triclinic Ag10Si4O13 in P-1, No. 2 | DFT-r2SCAN | bulk modulus: 73 GPa
RbSc5Te8 in C2/m | r²SCAN+rVV10 | bulk modulus: 35 GPa
monoclinic TlNb8C4 in C2/m, No. 12 | DFT-r2SCAN | bulk modulus: 206 GPa
hexagonal Sr3BO3P in P63/mmc, No. 194 | r²SCAN+rVV10 | bulk modulus: 63 GPa
CaGe3 in I4/mmm | DFT-r2SCAN | bulk modulus: 55 GPa
TaNb12Al3 in Pmmm | DFT-r2SCAN | bulk modulus: 170 GPa
zircon-type ScAsO4 | r²SCAN+rVV10 | bulk modulus: 168 GPa
LaRu2Al10 in Cmcm | DFT-r2SCAN | bulk modulus: 119 GPa
PdPtGe2 in P21/m | DFT-r2SCAN | bulk modulus: 145 GPa
BaLaSn in I4/mmm | DFT-PBEsol | bulk modulus: 30 GPa
triclinic In2Tm13 in P-1, No. 2 | r²SCAN+rVV10 | bulk modulus: 49 GPa
Rb3Tl3Bi2 in Cmcm | DFT-r2SCAN | bulk modulus: 14 GPa
Tb3Mn2Co7 in R-3m | DFT-r2SCAN | bulk modulus: 120 GPa
orthorhombic Ca2PN3 in Cmce, No. 64 | r²SCAN+U+rVV10 | bulk modulus: 133 GPa
monazite-type CaSeO4 in P21/c | r²SCAN+rVV10 | bulk modulus: 75 GPa
rhombohedral YScB2O6 in R-3, No. 148 | DFT-r2SCAN | bulk modulus: 161 GPa
GdV2O4 in Pnma | DFT-r2SCAN | bulk modulus: 191 GPa
trigonal HfMgCl6 in P-31c, No. 163 | r²SCAN+U+rVV10 | bulk modulus: 17 GPa
B in Pnnm | DFT-r2SCAN | bulk modulus: 227 GPa; vs experiment: bulk modulus 227 GPa (γ (orthorhombic))
Sr5Ga2 in C2/c | DFT-r2SCAN | bulk modulus: 19 GPa
tetragonal ZnPd3 in I4/mmm, No. 139 | DFT-r2SCAN | bulk modulus: 170 GPa
tetragonal Ta2B in I4/mcm, No. 140 | DFT-r2SCAN | bulk modulus: 261 GPa
monoclinic NiZnSi2O6 in C2/c, No. 15 | DFT-r2SCAN | bulk modulus: 109 GPa
cubic AlZnNi2 in Fm-3m, No. 225 | DFT-r2SCAN | bulk modulus: 174 GPa
Y4MnTe7 in Cm | DFT-r2SCAN | bulk modulus: 50 GPa
Ba2NbN3 in C2/c | DFT-r2SCAN | bulk modulus: 67 GPa
orthorhombic CoAsS in Pca21, No. 29 | DFT-r2SCAN | bulk modulus: 143 GPa
ScTiN2 in C2/m | DFT-r2SCAN | bulk modulus: 250 GPa
Al8As7P in F-43m | r²SCAN+rVV10 | bulk modulus: 79 GPa
orthorhombic Ir2Ru3Ca2B4 in Fmmm, No. 69 | DFT-r2SCAN | bulk modulus: 178 GPa
InSbTe3 in R3m | r²SCAN+rVV10 | bulk modulus: 30 GPa
spinel MgY2Te4 | DFT-r2SCAN | bulk modulus: 43 GPa